DFT results

LDA on r2SCAN+rVV10 geometries predicts that a free-standing (111) film of 5 cation layers cut from polar orthorhombic (Pca21) Hf0.5Zr0.5O2 (polar axis c, Hf and Zr in alternate planes, with 2 × (OH⁻ added on the positive face and H⁺ added on the negative face) per 45 Å² cell) (remark: not checked against measurements; it may have no barrier to the lower form; sensitive to the arrangement of H; only metastable) has a vacuum level on the side the polarization points toward minus that on the opposite side of 0.26 eV.
PBEsol on r2SCAN+rVV10 geometries predicts that a free-standing (011) film of 8 cation layers cut from polar orthorhombic (Pca21) ZrO2 (polar axis c, with 1 × (O²⁻ added on the positive face and O²⁻ taken off on the negative face) per 38 Å² cell) (remark: not checked against measurements; it may have no barrier to the lower form; only metastable) has a vacuum level on the side the polarization points toward minus that on the opposite side of 1.31 eV.
r2SCAN+rVV10 gives a free-standing (001) film of 6 cation layers cut from polar orthorhombic (Pca21) HfO2 (polar axis c, 1×2 cell, with 1 × (OH⁻ added on the positive face and H⁺ added on the negative face) per 52 Å² cell) (remark: not checked against measurements; sensitive to the arrangement of H) a vacuum level on the side the polarization points toward minus that on the opposite side of 0.75 eV.